Simulation summary

cubic double perovskite Ba2BiTaO6; MACE-MPA-0+D3(BJ) (machine-learned potential); formation energy -2.8 eV/atom